First-principles data

the aqueous cleavage of the Si-O bond of Si(OSiH3)2(OH)-OH (a cluster model of SiO2) by two HF, 3 further explicit waters, etchant at 1 mol/L, its parts already together, associative path by B3LYP-D4/C-PCM (remark: this method missed its lab check) => ΔG(lower → upper point) at T = 25 °C using the barrier-determining pair from ωB97M-V 66.8 kJ/mol
cleavage of the Si–O bond by HF in water for the Si(OH)2F-OSiH3 cluster model of SiO2, extra explicit waters: 4, etchant: 1 M, mechanism: associative by B3LYP-D4/C-PCM (remark: this method missed its lab check) => ΔG(lower → upper point) at T = 25 °C using the barrier-determining pair from ωB97M-V 48.4 kJ/mol
Si–C bond-breaking reaction of Si(OH)3-CH2Si(OH)3 (a cluster modeling SiC or SiCO) with HF2⁻ in water, extra explicit waters: 3, etchant: 1 M, mechanism: associative by B3LYP-D4/C-PCM (remark: this method missed its lab check) => ΔG(lower → upper point) at T = 25 °C using the barrier-determining pair from ωB97M-V 140.5 kJ/mol
the aqueous oxidation of the Ge-Ge bond of GeH2(GeH3)-GeH3 (a cluster model of germanium) by Br2, 3 further explicit waters, etchant at 1 mol/L, one-step oxidation by B3LYP-D4/C-PCM (remark: this method missed its lab check; ωB97M-V's barriers for Ge and SiGe are far above those from measured etch rates) => ΔG(lower → upper point) at T = 25 °C using the barrier-determining pair from ωB97M-V 73.9 kJ/mol
aqueous cleavage of the Si-Si bond of SiH-Si at a corner of a ten-atom cage cut from silicon and capped with H, as on a (111) face (a cluster model of silicon) by acid hydrolysis with H3O⁺, extra explicit H2O: 3, etchant: 1 mol/L, pathway: direct, no adduct by B3LYP-D4/C-PCM (remark: this method missed its lab check; probably too high, as the hydronium must stay beside the bond) => ΔG(lower → upper point) at T = 25 °C using the barrier-determining pair from ωB97M-V 211.2 kJ/mol
Hf-O bond scission of Hf(OSiH3)2(OH)-OSiH3 by water in aqueous solution, as a cluster model of Hf silicate, neat H₂O, hydrolytic route, 3 added explicit H₂O by B3LYP-D4/C-PCM (remark: this method missed its lab check; the metal has fewer neighbors than in many solids, so may react far more easily than its film; the metal may hold too few waters; ωB97M-V's barriers on metals are below measured ones; forms with a further bridge, which can be much lower, were left out) => ΔG(lower → upper point) at T = 25 °C using the barrier-determining pair from ωB97M-V 48.4 kJ/mol
Al–P bond cleavage in AlCl2(H2O)-PH2 (a cluster model of AlP) by OH⁻ in aqueous solution, 1 M etchant, +3 explicit H2O, hydrolytic cleavage by B3LYP-D4/C-PCM (remark: this method missed its lab check; a lower path may exist; the metal has fewer neighbors than in many solids, so may react far more easily than its film; the metal may hold too few waters; ωB97M-V's barriers on metals are below measured ones) => ΔG(lower → upper point) at T = 25 °C using the barrier-determining pair from ωB97M-V 61.7 kJ/mol
aqueous-phase Hf–O bond scission in the cluster model Hf(OH)3–OTi(OH)3 of doped or mixed HfO2 by a HF + H3O⁺ etchant, route starting with metal binding of the new group, in 1 M pre-associated etchant with 3 extra explicit solvent waters by B3LYP-D4/C-PCM (remark: this method missed its lab check; the metal has fewer neighbors than in many solids, so may react far more easily than its film; the metal may hold too few waters; ωB97M-V's barriers on metals are below measured ones; forms with a further bridge, which can be much lower, were left out) => ΔG(lower → upper point) at T = 25 °C using the barrier-determining pair from ωB97M-V 69.4 kJ/mol
TaO(OH)2-NHTaO(OH)2 + H3O⁺ acid hydrolysis reaction (aq, Ta–N cleavage, cluster model of oxidized Ta nitride surface), 1 M etchant, +3 explicit H2O, hydrolytic cleavage by B3LYP-D4/C-PCM (remark: this method missed its lab check; the metal has fewer neighbors than in many solids, so may react far more easily than its film; the metal may hold too few waters; ωB97M-V's barriers on metals are below measured ones; forms with a further bridge, which can be much lower, were left out) => ΔG(lower → upper point) at T = 25 °C using the barrier-determining pair from ωB97M-V 45.8 kJ/mol
rupture of the Si–N bond of Si(NH2)3-N(SiH3)2 (a molecular model of silicon nitride) by the OH⁻ anion together with the N(CH3)4⁺ cation in water, associative reaction path, 1 M etchant as a preformed complex, 3 added explicit waters by B3LYP-D4/C-PCM (remark: this method missed its lab check; ωB97M-V's Si-N barriers are far below those from measured etch rates) => ΔG(lower → upper point) at T = 25 °C using the barrier-determining pair from ωB97M-V 64.6 kJ/mol
aqueous cleavage of the Si-H bond of SiH-H at an edge of a ten-atom, H-capped silicon cage mimicking a (100) face, by NH2O⁻, extra explicit waters: 3, etchant: 1 M, mechanism: associative by B3LYP-D4/C-PCM (remark: this method missed its lab check) => ΔG(lower → upper point) at T = 25 °C using the barrier-determining pair from ωB97M-V 78.8 kJ/mol
aqueous cleavage of the Si-N bond of Si(NHSiH3)2(NH2)-NH2 (a cluster model of silicon nitride) by the HO2⁻ anion with its O-O bond intact, extra explicit waters: 3, etchant: 1 M, mechanism: associative by B3LYP-D4/C-PCM (remark: this method missed its lab check; ωB97M-V's Si-N barriers are far below those from measured etch rates) => ΔG(lower → upper point) at T = 25 °C using the barrier-determining pair from ωB97M-V 44.2 kJ/mol
the aqueous cleavage of the Si-N bond of Si(OSiH3)3-NHSiH3 (a cluster model of silicon oxynitride) by OH⁻ with N(CH3)4⁺, 3 further explicit waters, etchant at 1 mol/L, its parts already together, associative path by B3LYP-D4/C-PCM (remark: this method missed its lab check; ωB97M-V's Si-N barriers are far below those from measured etch rates) => ΔG(lower → upper point) at T = 25 °C using the barrier-determining pair from ωB97M-V 45.2 kJ/mol
reaction SiF3-OSn(OH)3 + HF (aqueous Si–O cleavage, Sn silicate cluster model), extra explicit waters: 3, etchant: 1 M, mechanism: associative by B3LYP-D4/C-PCM (remark: this method missed its lab check; the metal has fewer neighbors than in many solids, so may react far more easily than its film; the metal may hold too few waters; forms with a further bridge, which can be much lower, were left out) => ΔG(lower → upper point) at T = 25 °C using the barrier-determining pair from ωB97M-V 27.8 kJ/mol
Si(OH)3–Ge(GeH3)3 + H2O (aqueous Si–Ge cleavage, SiGe cluster model), in neat water with 3 additional explicit waters, associative route by B3LYP-D4/C-PCM (remark: this method missed its lab check; ωB97M-V's barriers for Ge and SiGe are far above those from measured etch rates) => ΔG(lower → upper point) at T = 25 °C using the barrier-determining pair from ωB97M-V 68.6 kJ/mol
aqueous cleavage of the Si-O bond of Si(OH)3-OC(O)CH3 (a cluster model of deposited SiO2) by water (helped by H3PO4), extra explicit waters: 3, etchant: 1 M, mechanism: associative by B3LYP-D4/C-PCM (remark: this method missed its lab check) => ΔG(lower → upper point) at T = 25 °C using the barrier-determining pair from ωB97M-V 39.3 kJ/mol
Si-N bond breaking in silicon nitride (modeled by the cluster Si(NH2)3-NH2) by an aqueous etchant of HF plus H3PO4, associative reaction path, 1 M etchant as a preformed complex, 3 added explicit waters by B3LYP-D4/C-PCM (remark: this method missed its lab check; another of the molecules may react from a side branch more easily; ωB97M-V's Si-N barriers are far below those from measured etch rates) => ΔG(lower → upper point) at T = 25 °C using the barrier-determining pair from ωB97M-V 38.1 kJ/mol
the aqueous oxidation of the Si-Si bond of SiF2-Si on an edge of a ten-atom cage cut from silicon and capped with H, as on a (100) face (a cluster model of silicon) by H2SO5, 3 further explicit waters, etchant at 1 mol/L, its parts already together, multistep oxidation by B3LYP-D4/C-PCM (remark: this method missed its lab check) => ΔG(lower → upper point) at T = 25 °C using the barrier-determining pair from ωB97M-V 74.3 kJ/mol
HF cleavage of Si-C in SiF3-C6H5(aq), a cluster model of a low-κ film as made or after plasma, extra explicit waters: 3, etchant: 1 M, mechanism: associative by B3LYP-D4/C-PCM (remark: this method missed its lab check) => ΔG(lower → upper point) at T = 25 °C using the barrier-determining pair from ωB97M-V 113.1 kJ/mol
Si–Si bond scission by aqueous HF2⁻ in Si(OH)3-Si(SiH3)(GeH3)2 (SiGe cluster model), extra explicit waters: 3, etchant: 1 M, mechanism: associative by B3LYP-D4/C-PCM (remark: this method missed its lab check) => ΔG(lower → upper point) at T = 25 °C using the barrier-determining pair from ωB97M-V 58.6 kJ/mol
cleavage of the Al–N bond by HBr in water for the Al(OH)2(H2O)-NH2 cluster model of AlN, route starting with metal binding of the new group, in 1 M pre-associated etchant with 3 extra explicit solvent waters by B3LYP-D4/C-PCM (remark: this method missed its lab check; the metal has fewer neighbors than in many solids, so may react far more easily than its film; the metal may hold too few waters; ωB97M-V's barriers on metals are below measured ones) => ΔG(lower → upper point) at T = 25 °C using the barrier-determining pair from ωB97M-V 57.0 kJ/mol
the aqueous oxidation of the Ge-Ge bond of Ge(GeH3)(OH)F-GeH3 (a cluster model of germanium) by peracetic acid, 3 further explicit waters, etchant at 1 mol/L, multistep oxidation by B3LYP-D4/C-PCM (remark: this method missed its lab check; B3LYP-D4 and ωB97M-V disagree, so the saddle may be misplaced; ωB97M-V's barriers for Ge and SiGe are far above those from measured etch rates) => ΔG(lower → upper point) at T = 25 °C using the barrier-determining pair from ωB97M-V 73.4 kJ/mol
Ge(OH)3–OGe(OH)3 + H2O (aqueous Ge–O cleavage, GeO2 cluster model), 1 extra explicit H2O, pure water, associative mechanism by B3LYP-D4/C-PCM (remark: this method missed its lab check) => ΔG(lower → upper point) at T = 25 °C using the barrier-determining pair from ωB97M-V 67.2 kJ/mol
cleavage of the Sn–O bond by H2O2 (O–O bond retained) in water for the Sn(OH)-OSnOH cluster model of SnO, plus 3 explicit H2O, etchant conc. 1 M, route beginning with attachment of the incoming group to the metal by B3LYP-D4/C-PCM (remark: this method missed its lab check; the metal has fewer neighbors than in many solids, so may react far more easily than its film; the metal may hold too few waters; ωB97M-V's barriers on metals are below measured ones; forms with a further bridge, which can be much lower, were left out) => ΔG(lower → upper point) at T = 25 °C using the barrier-determining pair from ωB97M-V 41.2 kJ/mol
the aqueous cleavage of the Si-O bond of Si(GeH3)3-OH (a cluster model of SiGe) by HF with H3O⁺, 3 further explicit waters, etchant at 1 mol/L, its parts already together, associative path by B3LYP-D4/C-PCM (remark: this method missed its lab check; rough, as its top isn't a saddle) => ΔG(lower → upper point) at T = 25 °C using the barrier-determining pair from ωB97M-V 53.9 kJ/mol
cleavage of the Si–O bond in Si(OSiH3)(CH3)2-OSiH3, a molecular model of low-k organosilicate glass, by the H2F3⁻ ion in water, extra explicit waters: 3, etchant: 1 M, mechanism: associative by B3LYP-D4/C-PCM (remark: this method missed its lab check; a lower path may exist) => ΔG(lower → upper point) at T = 25 °C using the barrier-determining pair from ωB97M-V 91.1 kJ/mol
the aqueous cleavage of the Ti-N bond of TiF3-NH2 (a cluster model of the oxidised surface of a nitride of Ti) by OH⁻, 3 further explicit waters, etchant at 1 mol/L, hydrolysis by B3LYP-D4/C-PCM (remark: this method missed its lab check; the metal has fewer neighbors than in many solids, so may react far more easily than its film; the metal may hold too few waters; ωB97M-V's barriers on metals are below measured ones) => ΔG(lower → upper point) at T = 25 °C using the barrier-determining pair from ωB97M-V 32.2 kJ/mol
cleavage of the Ga–P bond by H3PO4 in water for the Ga(OH)2(H2O)-PH2 cluster model of GaP, plus 2 explicit H2O, etchant conc. 1 M, route beginning with attachment of the incoming group to the metal by B3LYP-D4/C-PCM (remark: this method missed its lab check; the metal has fewer neighbors than in many solids, so may react far more easily than its film; the metal may hold too few waters; ωB97M-V's barriers on metals are below measured ones) => ΔG(lower → upper point) at T = 25 °C using the barrier-determining pair from ωB97M-V 57.0 kJ/mol
H3PO4-assisted hydrolysis of the Si–O bond in the silicon oxynitride cluster model Si(NH2)(OH)2-OSiH3 in aqueous solution, extra explicit waters: 3, etchant: 1 M, mechanism: associative by B3LYP-D4/C-PCM (remark: this method missed its lab check; probably overstates the barrier, as another protonated group would leave first; rough, as its top isn't a saddle) => ΔG(lower → upper point) at T = 25 °C using the barrier-determining pair from ωB97M-V 43.5 kJ/mol
the aqueous cleavage of the Si-Si bond of Si(SiH3)F2-SiH3 (a cluster model of silicon) by F⁻, 6 further explicit waters, etchant at 1 mol/L, associative path by B3LYP-D4/C-PCM (remark: this method missed its lab check) => ΔG(lower → upper point) at T = 25 °C using the barrier-determining pair from ωB97M-V 82.6 kJ/mol
aqueous cleavage of the Si-O bond of Si(CH3)(OH)2-OH (a cluster model of a low-k organosilicate) by OH⁻, extra explicit waters: 3, etchant: 1 M, mechanism: associative by B3LYP-D4/C-PCM (remark: this method missed its lab check) => ΔG(lower → upper point) at T = 25 °C using the barrier-determining pair from ωB97M-V 59.1 kJ/mol
Si–O bond cleavage in Si(OSiH3)F2-OSiH3 (a cluster model of SiO2) by HF2⁻ in aqueous solution, +1 explicit H2O, [etchant] = 1 M, associative route by B3LYP-D4/C-PCM (remark: this method missed its lab check; with so few waters the barrier may be far off) => ΔG(lower → upper point) at T = 25 °C using the barrier-determining pair from ωB97M-V 48.1 kJ/mol